Computed values

r2SCAN predicts that cubic Ta3SiN4 [Pm-3m] has a formation energy of -0.5 eV per atom. Experiment gives MgTiO3 (R-3) a formation enthalpy of -1572.6 kJ/mol (298.15 K, solution calorimetry). r2SCAN predicts that LiNbO3-type magnesium titanium trioxide has a formation energy of -3.2 eV per atom. r2SCAN+rVV10 predicts that monoclinic Zr2Se2S [C2/m] has a formation energy of -1.7 eV per atom. r2SCAN predicts that SmAuAs2 [Pnma] has a formation energy of -0.9 eV per atom. r2SCAN+rVV10 gives tetragonal SnIn4Li4 [I4/mmm] a formation energy of -0.3 eV per atom. r2SCAN+rVV10 gives monoclinic Bi3LiS5 [C2/m] a formation energy of -0.6 eV per atom. r2SCAN gives orthorhombic CoNbTa [Fmmm] a formation energy of -0.1 eV per atom. r2SCAN gives Sc2RuRh [Fm-3m] a formation energy of -0.9 eV per atom.